DFT results

Calculations on MgNiPuO6 in No. 15 with r2SCAN+U yield a distance between the nearest nickel and oxygen atoms of 1.87 Å, a distance between the nearest plutonium and oxygen atoms of 1.94 Å and a distance between the nearest magnesium and oxygen atoms of 2.09 Å. With r²SCAN, we obtain for Ca2Ir2GeSi in P4mm an interband imaginary permittivity ε″ at 3 eV of 7.8 and an interband imaginary permittivity ε″ at 5 eV of 6.6. Calculations on Ba3PtS2 in No. 71 with r2SCAN+rVV10 yield an EFG tensor eigenvalue V_zz for S of -0.27 ×10²¹ V/m², a (V_xx − V_yy)/V_zz at the S site of 0.82, a magnitude of the S quadrupole coupling constant of 0.451 MHz and a highest pure quadrupole resonance frequency of sulfur of 0.249 MHz. With r²SCAN, we obtain for Hg2ZnO3 in No. 36 a colour parameter L* of 50, a CIELAB red-green coordinate a* of 1, a yellowness (b*) of 1 and a CIE 1976 a,b chroma of 1. With r²SCAN, we obtain for MgZrIr2 in No. 225 a distance between the nearest magnesium and iridium atoms of 2.76 Å and a distance between the nearest zirconium and iridium atoms of 2.76 Å. Calculations on TbErNCl3 in No. 12 with r2SCAN+rVV10 yield a m_e* along b of 0.93 m₀, an electron effective mass m_e* at 13° from a of 1.4 m₀ and an electron effective mass m_e* at 13° from the (001) normal of 4.2 m₀. With r2SCAN+rVV10, we obtain for C10H8Cl2N2S2Sn in No. 15 a m_e* (DOS) of 10 m₀, a 300 K effective density of conduction-band states N_C of 8.2e+20 cm^-3, a gap to the next-higher conduction band of 0.00 eV, an effective hole mass of 2.7 m₀, a hole DOS effective mass of 2.8 m₀ and a N_v at 300 K of 1.2e+20 cm^-3. Calculations on Sr2ZnSbS5 in No. 36 with r²SCAN yield a ⟨q_Bader⟩(Sr) of 1.55 e, a ⟨q_Bader⟩(Zn) of 0.92 e, a ⟨q_Bader⟩(Sb) of 1.44 e and a ⟨q_Bader⟩(S) of -1.09 e.